DFT results

Calculations on monoclinic Sr<sub>2</sub>LaGa<sub>11</sub>O<sub>20</sub> in Cm with DFT (r2SCAN) yield a 4p orbital population per Ga atom (occupied states) of 0.8, a band center ε_4p − E<sub>VBM</sub> of occupied Ga states of -3.16 eV, a 2p orbital population per O atom (occupied states) of 5.0 and a band center ε_2p − E<sub>VBM</sub> of occupied O states of -2.05 eV.

Calculations on rhombohedral Tl<sub>2</sub>InNpI<sub>6</sub> in R3 with r2SCAN+U yield a 6s orbital population per Tl atom (occupied states) of 2.0, a band center ε_6s − E<sub>VBM</sub> of occupied Tl states of -4.59 eV, a 6p orbital population per Tl atom (occupied states) of 0.9, a 5s orbital population per In atom (occupied states) of 1.9, a band center ε_5s − E<sub>VBM</sub> of occupied In states of -2.94 eV and a 5p orbital population per In atom (occupied states) of 0.9.

With DFT (r2SCAN), we obtain for orthorhombic Sc<sub>2</sub>Pt<sub>4</sub>AlSi in Amm2 a 3p orbital population per Si atom (occupied states) of 2.9 and an occupied Si 3p band centre relative to E<sub>F</sub> of -4.62 eV.

With DFT (r2SCAN), we obtain for tetragonal CrPd<sub>9</sub>Sn<sub>2</sub> in P4/mmm a 3d orbital population per Cr atom (occupied states) of 4.8, an occupied Cr 3d band centre relative to E<sub>F</sub> of -1.80 eV, a 4d orbital population per Pd atom (occupied states) of 9.4, an occupied Pd 4d band centre relative to E<sub>F</sub> of -2.78 eV, a 5s orbital population per Sn atom (occupied states) of 1.4 and an occupied Sn 5s band centre relative to E<sub>F</sub> of -7.76 eV.

Calculations on monoclinic PdRhSe<sub>4</sub> in P2/m with r2SCAN+rVV10 yield a 4d orbital population per Pd atom (occupied states) of 8.7, an occupied Pd 4d band centre relative to E<sub>F</sub> of -3.72 eV, a 4d orbital population per Rh atom (occupied states) of 7.9, an occupied Rh 4d band centre relative to E<sub>F</sub> of -2.65 eV, a 4p orbital population per Se atom (occupied states) of 4.2 and an occupied Se 4p band centre relative to E<sub>F</sub> of -3.34 eV.

Calculations on rhombohedral HfNCl (hafnium nitride chloride) in R-3m with r2SCAN+rVV10 yield a 5d orbital population per Hf atom (occupied states) of 2.0, a band center ε_5d − E<sub>VBM</sub> of occupied Hf states of -3.38 eV, a 2p orbital population per N atom (occupied states) of 4.2, a band center ε_2p − E<sub>VBM</sub> of occupied N states of -2.59 eV, a 3p orbital population per Cl atom (occupied states) of 5.4 and a band center ε_3p − E<sub>VBM</sub> of occupied Cl states of -3.11 eV.

With DFT (r2SCAN), we obtain for tetragonal VPt<sub>12</sub>In<sub>3</sub> in P4/mmm a 5p orbital population per In atom (occupied states) of 2.1 and an occupied In 5p band centre relative to E<sub>F</sub> of -4.76 eV.

Calculations on trigonal VCr<sub>3</sub>Ga<sub>2</sub>C<sub>2</sub> in P3m1 with DFT (r2SCAN) yield a 4p orbital population per Ga atom (occupied states) of 2.2, an occupied Ga 4p band centre relative to E<sub>F</sub> of -3.77 eV, a 2p orbital population per C atom (occupied states) of 3.2 and an occupied C 2p band centre relative to E<sub>F</sub> of -4.87 eV.

With r2SCAN+rVV10, we obtain for monoclinic C<sub>10</sub>H<sub>20</sub>O<sub>2</sub> in P2<sub>1</sub> a 2p orbital population per C atom (occupied states) of 3.0, a band center ε_2p − E<sub>VBM</sub> of occupied C states of -3.72 eV, a 1s orbital population per H atom (occupied states) of 0.7, a band center ε_1s − E<sub>VBM</sub> of occupied H states of -4.33 eV, a 2p orbital population per O atom (occupied states) of 4.8 and a band center ε_2p − E<sub>VBM</sub> of occupied O states of -3.13 eV.

Calculations on monoclinic Li<sub>4</sub>CuMn<sub>3</sub>(PO<sub>4</sub>)<sub>4</sub> in Pm with r2SCAN+U yield a 2p orbital population per O atom (occupied states) of 5.1 and a band center ε_2p − E<sub>VBM</sub> of occupied O states of -4.49 eV.

Calculations on orthorhombic CoGa<sub>2</sub>O<sub>4</sub> (cobalt gallate) in Imma with r2SCAN+U yield a 3d orbital population per Co atom (occupied states) of 7.2, a band center ε_3d − E<sub>VBM</sub> of occupied Co states of -2.47 eV, a 4s orbital population per Ga atom (occupied states) of 0.5, a band center ε_4s − E<sub>VBM</sub> of occupied Ga states of -6.93 eV, a 4p orbital population per Ga atom (occupied states) of 0.7 and a band center ε_4p − E<sub>VBM</sub> of occupied Ga states of -4.91 eV.

Calculations on orthorhombic BaLaCu<sub>10</sub> in Pmmm with DFT (r2SCAN) yield a 3d orbital population per Cu atom (occupied states) of 9.8 and an occupied Cu 3d band centre relative to E<sub>F</sub> of -3.12 eV.

Calculations on tetragonal Cu<sub>2</sub>PSe<sub>4</sub> in I-42m with DFT (r2SCAN) yield a 3d orbital population per Cu atom (occupied states) of 9.7, an occupied Cu 3d band centre relative to E<sub>F</sub> of -2.23 eV, a 3p orbital population per P atom (occupied states) of 3.0, a 4p orbital population per Se atom (occupied states) of 4.5 and an occupied Se 4p band centre relative to E<sub>F</sub> of -3.16 eV.

With DFT (r2SCAN), we obtain for orthorhombic Nb<sub>5</sub>Rh<sub>6</sub>Sn in Cmmm a 4d orbital population per Nb atom (occupied states) of 4.1, an occupied Nb 4d band centre relative to E<sub>F</sub> of -2.56 eV, a 4d orbital population per Rh atom (occupied states) of 8.2, an occupied Rh 4d band centre relative to E<sub>F</sub> of -3.01 eV, a 5s orbital population per Sn atom (occupied states) of 1.3 and an occupied Sn 5s band centre relative to E<sub>F</sub> of -8.57 eV.

With DFT (r2SCAN), we obtain for Co3Ga2Ge in Cmmm a 4s orbital population per Ge atom (occupied states) of 1.3, an occupied Ge 4s band centre relative to E<sub>F</sub> of -10.08 eV, a 4p orbital population per Ge atom (occupied states) of 2.9 and an occupied Ge 4p band centre relative to E<sub>F</sub> of -5.06 eV.

With r2SCAN+rVV10, we obtain for alpha-titanium nitride bromide in Pmmn a 3d orbital population per Ti atom (occupied states) of 2.2, a band center ε_3d − E<sub>VBM</sub> of occupied Ti states of -3.35 eV, a 2p orbital population per N atom (occupied states) of 4.1, a band center ε_2p − E<sub>VBM</sub> of occupied N states of -3.22 eV, a 4p orbital population per Br atom (occupied states) of 5.3 and a band center ε_4p − E<sub>VBM</sub> of occupied Br states of -2.35 eV.

Calculations on orthorhombic LaY<sub>2</sub>Rh<sub>2</sub> in Cmcm with DFT (r2SCAN) yield a 4d orbital population per Rh atom (occupied states) of 8.4 and an occupied Rh 4d band centre relative to E<sub>F</sub> of -2.57 eV.

With r2SCAN+rVV10, we obtain for triclinic C<sub>15</sub>H<sub>10</sub>Cl<sub>2</sub>O in P-1 a 3p orbital population per Cl atom (occupied states) of 5.1 and a band center ε_3p − E<sub>VBM</sub> of occupied Cl states of -3.11 eV.

Calculations on monoclinic Cs<sub>3</sub>LaSb<sub>2</sub>Te<sub>6</sub> in C2/m with r2SCAN+rVV10 yield a 5p orbital population per Cs atom (occupied states) of 6.0, a band center ε_5p − E<sub>VBM</sub> of occupied Cs states of -8.73 eV, a 5d orbital population per La atom (occupied states) of 1.8, a 4f orbital population per La atom (occupied states) of 0.2, a band center ε_4f − E<sub>VBM</sub> of occupied La states of -0.78 eV and a 5s orbital population per Sb atom (occupied states) of 2.0.

With DFT (r2SCAN), we obtain for CaRuGa2 in Pnma a 4d orbital population per Ru atom (occupied states) of 7.7, an occupied Ru 4d band centre relative to E<sub>F</sub> of -1.93 eV, a 4s orbital population per Ga atom (occupied states) of 1.2, an occupied Ga 4s band centre relative to E<sub>F</sub> of -6.63 eV, a 4p orbital population per Ga atom (occupied states) of 2.3 and an occupied Ga 4p band centre relative to E<sub>F</sub> of -2.86 eV.

Calculations on triclinic Cu<sub>2</sub>ZnO<sub>4</sub> in P-1 with DFT (r2SCAN) yield a 3d orbital population per Cu atom (occupied states) of 9.0, a band center ε_3d − E<sub>VBM</sub> of occupied Cu states of -3.13 eV, a 3d orbital population per Zn atom (occupied states) of 9.9, a band center ε_3d − E<sub>VBM</sub> of occupied Zn states of -4.88 eV, a 2p orbital population per O atom (occupied states) of 5.0 and a band center ε_2p − E<sub>VBM</sub> of occupied O states of -3.45 eV.

Calculations on monoclinic Hf<sub>3</sub>Ni<sub>2</sub>Rh<sub>2</sub>As<sub>4</sub> in Pm with DFT (r2SCAN) yield a 4s orbital population per As atom (occupied states) of 1.5, an occupied As 4s band centre relative to E<sub>F</sub> of -12.10 eV, a 4p orbital population per As atom (occupied states) of 3.7 and an occupied As 4p band centre relative to E<sub>F</sub> of -4.32 eV.

Calculations on monoclinic Ba<sub>3</sub>CuGa<sub>2</sub> in C2/c with DFT (r2SCAN) yield a 4p orbital population per Ga atom (occupied states) of 3.1 and an occupied Ga 4p band centre relative to E<sub>F</sub> of -1.62 eV.

With r2SCAN+rVV10, we obtain for Na3LiBr4 in Cmmm a 4p orbital population per Br atom (occupied states) of 5.7 and a band center ε_4p − E<sub>VBM</sub> of occupied Br states of -0.99 eV.

Calculations on monoclinic C<sub>6</sub>H<sub>16</sub>N<sub>6</sub>O<sub>6</sub> in P2<sub>1</sub>/c with r2SCAN+rVV10 yield a 2p orbital population per N atom (occupied states) of 4.2 and a band center ε_2p − E<sub>VBM</sub> of occupied N states of -5.96 eV.

With DFT (r2SCAN), we obtain for SrCo3Ga2 in P6/mmm a 3d orbital population per Co atom (occupied states) of 7.9, an occupied Co 3d band centre relative to E<sub>F</sub> of -1.99 eV, a 4s orbital population per Ga atom (occupied states) of 1.3, an occupied Ga 4s band centre relative to E<sub>F</sub> of -6.78 eV, a 4p orbital population per Ga atom (occupied states) of 2.6 and an occupied Ga 4p band centre relative to E<sub>F</sub> of -2.97 eV.

Calculations on tetragonal LaMg<sub>4</sub>Si<sub>2</sub> in P4<sub>2</sub>/mnm with DFT (r2SCAN) yield a 5d orbital population per La atom (occupied states) of 2.5, an occupied La 5d band centre relative to E<sub>F</sub> of -2.19 eV, a 4f orbital population per La atom (occupied states) of 0.2, an occupied La 4f band centre relative to E<sub>F</sub> of -1.59 eV, a 3p orbital population per Si atom (occupied states) of 3.9 and an occupied Si 3p band centre relative to E<sub>F</sub> of -2.65 eV.

With r2SCAN+rVV10, we obtain for C2H10K4N2OPbSe4 in P-1 a 1s orbital population per H atom (occupied states) of 0.6, a band center ε_1s − E<sub>VBM</sub> of occupied H states of -6.33 eV, a 4p orbital population per Se atom (occupied states) of 4.9 and a band center ε_4p − E<sub>VBM</sub> of occupied Se states of -0.84 eV.

With DFT (r2SCAN), we obtain for orthorhombic LaPd<sub>2</sub>Al<sub>4</sub> in Pnma a 3p orbital population per Al atom (occupied states) of 2.1 and an occupied Al 3p band centre relative to E<sub>F</sub> of -3.25 eV.

Calculations on orthorhombic Ti<sub>5</sub>MnFe<sub>6</sub> in Immm with DFT (r2SCAN) yield a 3d orbital population per Ti atom (occupied states) of 3.0, an occupied Ti 3d band centre relative to E<sub>F</sub> of -1.93 eV, a 3d orbital population per Mn atom (occupied states) of 5.7, an occupied Mn 3d band centre relative to E<sub>F</sub> of -2.17 eV, a 3d orbital population per Fe atom (occupied states) of 6.9 and an occupied Fe 3d band centre relative to E<sub>F</sub> of -2.13 eV.

With r2SCAN+rVV10, we obtain for KIn2Sn2Br7 in Imm2 a 3p orbital population per K atom (occupied states) of 6.0, a band center ε_3p − E<sub>VBM</sub> of occupied K states of -13.99 eV, a 5s orbital population per In atom (occupied states) of 1.8, a band center ε_5s − E<sub>VBM</sub> of occupied In states of -3.14 eV, a 5p orbital population per In atom (occupied states) of 0.9 and a 5s orbital population per Sn atom (occupied states) of 1.8.

With DFT (r2SCAN), we obtain for monoclinic KPrP<sub>4</sub>O<sub>12</sub> in P2<sub>1</sub> a 3p orbital population per K atom (occupied states) of 6.0, a band center ε_3p − E<sub>VBM</sub> of occupied K states of -10.75 eV, a 5d orbital population per Pr atom (occupied states) of 1.1, a band center ε_5d − E<sub>VBM</sub> of occupied Pr states of -3.53 eV, a 3p orbital population per P atom (occupied states) of 1.1 and a band center ε_3p − E<sub>VBM</sub> of occupied P states of -5.59 eV.